Simulation summary

[DFT-r2SCAN] Nb5Al2C3 (R-3m): modulus of rigidity = 134 GPa, Young's modulus = 330 GPa